r2SCAN meta-GGA predicts that CuTiS₂ (copper titanium sulfide) in R3m, rhombohedral has a real part of the dielectric function at 633 nm of 7.8 and an imaginary part of the dielectric function at 633 nm of 12. r2SCAN meta-GGA gives intermetallic Sc₅TiCu₄ in P4/mmm, tetragonal (remark: metallic, and in good metals electrons carry most of the heat) a K/G of 2.11, a P-wave velocity VP of 5.38 km s⁻¹, a transverse sound velocity of 2.90 km s⁻¹, a vm of 3.24 km s⁻¹, a ΘD of 369 K and a κL,min of 0.91 W/m·K. r²SCAN+rVV10 predicts that TeSe₂ in C2/m, monoclinic has a formation energy per atom of 0.0 eV/atom. r²SCAN+U predicts that CuNi3O6 in Cmmm has a distance between the nearest nickel and oxygen atoms of 1.80 Å and a distance between the nearest copper and oxygen atoms of 2.02 Å. r2SCAN meta-GGA predicts that the 193Ir Mössbauer effect in SnIn₂Ir₂RuY₃ in Amm2, orthorhombic has an Ir isomer shift relative to Ir metal of 1.27 mm/s. r2SCAN meta-GGA predicts that intermetallic Sc₄CoPdCu₂ in R3̄m, rhombohedral has a compression modulus of 100 GPa. r2SCAN meta-GGA predicts that Ba2Au3Ga4Al in P-4m2 has a volume per atom of 23 Å^3/atom. r2SCAN meta-GGA predicts that NiPd₂S₂ (nickel palladium sulfide) in Ibam, orthorhombic has an imaginary dielectric function ε2 (interband only) at 3 eV of 8.7 and an imaginary dielectric function ε2 (interband only) at 5 eV of 4.5.